Computed values

optPBE-vdW gives Pt2BiSbAs2 (P2_1) a calculated bandgap energy of 0.0 eV. HSE06+D3 predicts that ScI3 (P6_3/m) (initial structure: P63) has a calculated bandgap energy of 2.7 eV.